Calculated properties

Calculations on dissociation of adsorbed Si2H6 into 2 adsorbed SiH3 on the Si-terminated TaSi2(10-12) surface precovered with 15.7 F per nm² (simulation cell of 1.53 nm² in the surface plane) with harmonic transition-state theory on r²SCAN+rVV10//rev-vdW-DF2 (remark: the same calculation in rev-vdW-DF2 missed its lab check on clean surfaces' barriers; the layer has a lower arrangement that the search missed; the barrier may be too high, as the path starts above the reactants' lowest state; the surface itself rearranges; counts from the reactant's rearranged layer; the top may be too high, as its layer is in a higher form than the reactant's; the search may have missed a lower arrangement of the layer; may include a further rebuilding of the surface; a lower path, on which other bonds change too, may exist) yield a log10 of the reactive sticking coefficient at 300 °C, neglecting site blocking by the layer of -16.1.